Simulation summary

Formula & Symmetry & Theory & Result \\
\hline
KHgMnCl5 & C2/c & r2SCAN+U+rVV10 shifted to the HSE06 gap & long-wavelength limit of the optical refractive index n_∞ 1.80; electronic dielectric constant 3.25; n at 589 nm 1.86; long-wavelength birefringence 0.070; birefringence value (Δn) at λ = 589 nm 0.080; Abbe value 20 \\
Ag2CdZnF8 & P-1, no. 2 & r2SCAN shifted to the HSE06 gap & long-wavelength limit of the optical refractive index n_∞ 1.74; electronic dielectric constant 3.03; n at 589 nm 1.85; long-wavelength birefringence 0.271; birefringence value (Δn) at λ = 589 nm 0.398; Abbe value 5.5 \\
RbUS4 & C2/c, no. 15 & r2SCAN+rVV10 shifted to the HSE06 gap & long-wavelength limit of the optical refractive index n_∞ 2.38; electronic dielectric constant 5.64; n at 589 nm 2.65; long-wavelength birefringence 0.194; birefringence value (Δn) at λ = 589 nm 0.421; direct absorption onset at α = 1 μm⁻¹ 1.85 eV \\
Pb2NpCl8 & C2/m, no. 12 & r2SCAN+rVV10 shifted to the HSE06 gap & long-wavelength limit of the optical refractive index n_∞ 1.94; electronic dielectric constant 3.77; n at 589 nm 2.00; long-wavelength birefringence 0.093; birefringence value (Δn) at λ = 589 nm 0.106; Abbe value 23 \\
Cs3TeF & Pm-3m, no. 221 & r2SCAN+rVV10 shifted to the HSE06 gap & long-wavelength limit of the optical refractive index n_∞ 1.97; electronic dielectric constant 3.87; n at 589 nm 2.08; Abbe value 11; direct absorption onset at α = 1 μm⁻¹ 3.18 eV; computed offset of the absorption onset above the band gap 0.02 eV \\
SeS2 & P1, no. 1 & r2SCAN+rVV10 shifted to the HSE06 gap & long-wavelength limit of the optical refractive index n_∞ 2.36; electronic dielectric constant 5.59; n at 589 nm 2.53; long-wavelength birefringence 0.296; birefringence value (Δn) at λ = 589 nm 0.370; direct absorption onset at α = 1 μm⁻¹ 3.07 eV \\
YPTeSe3 & P-1, no. 2 & r2SCAN+rVV10 shifted to the HSE06 gap & long-wavelength limit of the optical refractive index n_∞ 2.75; electronic dielectric constant 7.58; n at 589 nm 3.10; long-wavelength birefringence 0.183; birefringence value (Δn) at λ = 589 nm 0.257; direct absorption onset at α = 1 μm⁻¹ 2.11 eV \\
AuScAs2O7 & C2, no. 5 & r2SCAN shifted to the HSE06 gap & long-wavelength limit of the optical refractive index n_∞ 1.92; electronic dielectric constant 3.68; n at 589 nm 1.96; long-wavelength birefringence 0.080; birefringence value (Δn) at λ = 589 nm 0.083; Abbe value 31 \\
BaLaInO4 & Pca2_1, no. 29 & r2SCAN shifted to the HSE06 gap & long-wavelength limit of the optical refractive index n_∞ 2.00; electronic dielectric constant 4.00; n at 589 nm 2.05; long-wavelength birefringence 0.020; birefringence value (Δn) at λ = 589 nm 0.021; Abbe value 32 \\
Rb3MoF6 & P2_1/c, no. 14 & r2SCAN+U shifted to the HSE06 gap & long-wavelength limit of the optical refractive index n_∞ 1.49; electronic dielectric constant 2.23; n at 589 nm 1.50; long-wavelength birefringence 0.002; birefringence value (Δn) at λ = 589 nm 0.003; Abbe value 69 \\
YBiOSe2 & P4/nmm & r2SCAN shifted to the HSE06 gap+SOC & long-wavelength limit of the optical refractive index n_∞ 4.71; electronic dielectric constant 22.2; long-wavelength birefringence 2.334; birefringence value (Δn) at λ = 589 nm 0.852; direct absorption onset at α = 1 μm⁻¹ 0.46 eV; computed offset of the absorption onset above the band gap 0.02 eV \\
C2H5N3S2 & P21 & r2SCAN+rVV10 shifted to the HSE06 gap & long-wavelength limit of the optical refractive index n_∞ 1.97; electronic dielectric constant 3.89; n at 589 nm 2.06; long-wavelength birefringence 0.448; birefringence value (Δn) at λ = 589 nm 0.549; Abbe value 13 \\